First-principles data

a-HZO (Hf:Zr = 56:44) / r2SCAN+rVV10 (remark: a learned potential made the glass) / isochoric specific heat capacity from harmonic phonons at 500 K: 0.389 J/(g K) / isochoric specific heat capacity from harmonic phonons at 600 K: 0.402 J/(g K)
a-AlSiON (21.9 at.% Al, 18 at.% Si, 42.7 at.% O and 17.4 at.% N) / r2SCAN+rVV10 (remark: a learned potential made the glass) / isochoric specific heat capacity from harmonic phonons at 100 K: 0.218 J/(g K) / isochoric specific heat capacity from harmonic phonons at 150 K: 0.381 J/(g K) / isochoric specific heat capacity from harmonic phonons at 200 K: 0.525 J/(g K) / isochoric specific heat capacity from harmonic phonons at 250 K: 0.647 J/(g K) / isochoric specific heat capacity from harmonic phonons at room temperature: 0.748 J/(g K) / isochoric specific heat capacity from harmonic phonons at 400 K: 0.894 J/(g K)
a-Al-Sc-O (cation ratio Al:Sc = 50:50) / r2SCAN+rVV10 (remark: a learned potential made the glass) / isochoric specific heat capacity from harmonic phonons at 500 K: 0.897 J/(g K) / isochoric specific heat capacity from harmonic phonons at 600 K: 0.936 J/(g K)
a-SiBON (33.4 at.% Si, 8.3 at.% B, 16.3 at.% O and 42 at.% N) / r2SCAN+rVV10 (remark: a learned potential made the glass) / isochoric specific heat capacity from harmonic phonons at 500 K: 1.00 J/(g K) / isochoric specific heat capacity from harmonic phonons at 600 K: 1.08 J/(g K)